PtNiTe₁₀ [No. 12], biaxially strained by +2% in the (001) plane
functional: r2SCAN
longest Ni bond length in the first coordination shell: 2.682 angstrom
strain perpendicular to the (001) plane: -1.374 %

Cu₅NiRu₂ [No. 12], pressurized to 20 GPa
functional: r2SCAN
longest Ni bond length in the first coordination shell: 2.897 angstrom
volume change: -7.819 %

DyRuNi [Imma], -1.2% biaxial strain in the (100) plane
functional: PBEsol
longest Ni bond length in the first coordination shell: 2.563 angstrom
strain perpendicular to the (100) plane: 1.351 %

NiPdIn2 [Pmm2], -0.5% biaxial strain in the (001) plane
functional: r2SCAN
longest Ni bond length in the first coordination shell: 3.198 angstrom
strain perpendicular to the (001) plane: 0.504 %

Fe4Co2PtNi3 [Amm2], at 3 GPa
functional: r2SCAN
longest Ni bond length in the first coordination shell: 2.601 angstrom
volume change: -1.588 %

Ni₂Sc₇Te₂ [No. 44], +3% uniaxial deformation along [100]
functional: r2SCAN
longest Ni bond length in the first coordination shell: 3.007 angstrom
mean ε_trans: -0.959 %

NiPdPtFe [No. 25], biaxially strained by -2.4% in the (100) plane
functional: PBEsol
longest Ni bond length in the first coordination shell: 2.672 angstrom
strain perpendicular to the (100) plane: 2.799 %

Al₆CuNi₂Pt₃ [No. 65], biaxially strained by -2.25% in the (001) plane
functional: r2SCAN
longest Ni bond length in the first coordination shell: 3.302 angstrom
strain perpendicular to the (001) plane: 4.024 %

Ni₅Mn₃ [No. 65], +1% uniaxial deformation along [010]
functional: PBEsol
longest Ni bond length in the first coordination shell: 2.620 angstrom
mean ε_trans: -0.363 %

Pd₄Ni₂Ge₃ [No. 38]
functional: r2SCAN
longest Ni bond length in the first coordination shell: 3.165 angstrom

Mn5FePt2Ni8 [P-1], -2% biaxial strain in the (001) plane
functional: PBEsol
longest Ni bond length in the first coordination shell: 2.684 angstrom
strain perpendicular to the (001) plane: 0.083 %

nickel trialuminide [No. 47], biaxially strained by -0.8% in the (001) plane
functional: r2SCAN
longest Ni bond length in the first coordination shell: 2.763 angstrom
strain perpendicular to the (001) plane: 1.496 %